First-principles data

TiMoGe4 (C2/m), Sc_Ti, 1 in every 6 substituted by HSEsol → mean density of states in a window of roughly ±0.4 eV centred on EF 0.286 states/eV per atom
L12 TaRh3 (Pm-3m), Ti_Rh, 1 in every 24 substituted by r2SCAN → mean density of states in a window of roughly ±0.4 eV centred on EF 0.564 states/eV per atom
C14 ZrV2, (10-10) slab, film 13.4 angstroms in thickness by r2SCAN+D3(BJ)+SOC → mean density of states in a window of roughly ±0.2 eV centred on EF 1.483 states/eV per atom
zircon-type lutetium orthovanadate (I41/amd), Cd_V, 1 in every 6 substituted by SOGGA11 (remark: doubtful: it includes the strain energy of another functional's geometry) → substitutional energy 12.08 eV
Y3Au2Al (P4/mmm), V_Al^{×}, cell size N_atoms = 24 by r2SCAN+SOC → mean density of states in a window of roughly ±0.4 eV centred on EF 0.627 states/eV per atom
VPt3 (P21/m), (001) surface, 8.9 Å film by PBEsol → work function φ 5.35 eV
SnZnTe2 (P63mc), ultrathin sheet, 1L by r2SCAN (remark: doubtful) → valence band maximum below the vacuum level 5.89 eV
Hf3ZrC2N2 (C2/m), (010) slab, film 8.1 angstroms in thickness by LDA (remark: doubtful: it includes the strain energy of another functional's geometry) → γ_surf 3.66 J m⁻²